Simulation summary

Within PET-OMAD-S (machine-learned potential), trihafnium tetranitride (Hf₃N₄) (space group R-3m) is found to have an enthalpy of formation of -1.7 eV atom⁻¹.
Within rVV10, Sn₂PtS₂Se₄ (space group P3m1) is found to have an enthalpy of formation of -0.4 eV atom⁻¹.
FeNbVO₆ (space group P1) was studied in BEEF-vdW, where its enthalpy of formation equals -2.2 eV atom⁻¹.
Within optB88-vdW, InCu (space group P6₃/mmc) is found to have an enthalpy of formation of 0.0 eV atom⁻¹.
LaLuS₂F₂ (space group C2/m) was studied in LDA (remark: doubtful: it includes the strain energy of another functional's geometry), where its enthalpy of formation equals -3.1 eV atom⁻¹.
Within r2SCAN, Nb2CuC (space group R-3m) is found to have an enthalpy of formation of -0.3 eV atom⁻¹.
Ta₄Nb₃ (space group P6/mmm) was studied in rSCAN (remark: doubtful: it includes the strain energy of another functional's geometry), where its enthalpy of formation equals 0.1 eV atom⁻¹.
Within LDA, PbCd₂ZnSe₄ (space group Pm) (remark: doubtful: it includes the strain energy of another functional's geometry) is found to have an enthalpy of formation of -0.4 eV atom⁻¹.
Within HSE06, InGa₄N₄Sb (space group R3m) (remark: doubtful: it includes the strain energy of another functional's geometry) is found to have an enthalpy of formation of -0.3 eV atom⁻¹.
In the lab, Bi2Te3 (R-3m) shows a formation enthalpy of -77.4 kJ/mol (298 K). rhombohedral bismuth(III) telluride was studied in HSE06+D3(BJ) (remark: doubtful: it includes the strain energy of another functional's geometry), where its enthalpy of formation equals -0.2 eV atom⁻¹.
Zr₂RhGe (space group P2₁/m) was studied in r²SCAN+rVV10, where its enthalpy of formation equals -0.9 eV atom⁻¹.
Within PET-OMat-S (machine-learned potential), IrSn₂ (space group Fm-3m) is found to have an enthalpy of formation of -0.3 eV atom⁻¹.
Within WC, TaNbMoRh (space group F-43m) is found to have an enthalpy of formation of -0.3 eV atom⁻¹.
Within rev-vdW-DF2, Cu₃Y₃SeS₅ (space group P31m) (remark: doubtful: it includes the strain energy of another functional's geometry) is found to have an enthalpy of formation of -1.2 eV atom⁻¹.
TiAgZnSn (space group P4mm) was studied in optB86b-vdW, where its enthalpy of formation equals -0.1 eV atom⁻¹.
Within mBEEF, Zr₂MoRh (space group Fm-3m) is found to have an enthalpy of formation of -0.5 eV atom⁻¹.
Within r2SCAN, Li₂ZnSiS₂Se₂ (space group C2) is found to have an enthalpy of formation of -1.1 eV atom⁻¹.
Within mBEEF, Ti₃TaCN₃ (space group P4/mmm) is found to have an enthalpy of formation of -1.5 eV atom⁻¹.
CuSiAsSe (space group R3m) was studied in PBEsol, where its enthalpy of formation equals -0.2 eV atom⁻¹.
Cd₆S₃SeTe₂ (space group P3m1) was studied in r2SCAN, where its enthalpy of formation equals -0.7 eV atom⁻¹.
InGa5Bi6 (space group P3m1) was studied in MACE-MPA-0+D3(BJ) (machine-learned potential), where its enthalpy of formation equals 0.1 eV atom⁻¹.
ordered GaAlTe₁.₅S₁.₅ (space group Cm) was studied in LDA, where its enthalpy of formation equals -0.6 eV atom⁻¹.
ordered Cd₀.₂₅Zn₀.₇₅Se₀.₇₅Te₀.₂₅ (space group P3m1) was studied in r²SCAN+D4 (remark: doubtful: it includes the strain energy of another functional's geometry), where its enthalpy of formation equals -0.7 eV atom⁻¹.
Within HSE06, SnPbSi₂O₈ (space group Cmm2) is found to have an enthalpy of formation of -1.8 eV atom⁻¹.
Within PBEsol, KScSe₂ (space group P-3m1) is found to have an enthalpy of formation of -1.6 eV atom⁻¹.
Within MACE-MPA-0 (machine-learned potential), Ti₂W₃C₂N₃ (space group P-6m2) is found to have an enthalpy of formation of -0.5 eV atom⁻¹.
Within PET-OMat-S (machine-learned potential), SrPt₂Al₉ (space group P6/mmm) is found to have an enthalpy of formation of -0.5 eV atom⁻¹.
Within rev-vdW-DF2, Hf₂TiRh₉ (space group P-3m1) (remark: doubtful: it includes the strain energy of another functional's geometry) is found to have an enthalpy of formation of -0.7 eV atom⁻¹.
Within HSE06, KLiMgSe2 (space group I-4m2) is found to have an enthalpy of formation of -1.4 eV atom⁻¹.
Pd₂NiSi₆ (space group P-3m1) was studied in mBEEF, where its enthalpy of formation equals -0.2 eV atom⁻¹.
Within r2SCAN, TiNiGa (space group P-62m) is found to have an enthalpy of formation of -0.6 eV atom⁻¹.
LiAgO₂ (space group C2/m) was studied in PBEsol+D3, where its enthalpy of formation equals -0.9 eV atom⁻¹.